Simulation summary

| compound | symmetry | theory | result |
|---|---|---|---|
| Al<sub>4</sub>RhCo<sub>3</sub> | Im-3m, no. 229 | PET-OMat-S (machine-learned potential) | formation enthalpy -0.70 eV/atom |
| Al<sub>3</sub>Ag | C2/m, no. 12 | LDA | computed E<sub>gap</sub> 0.00 eV |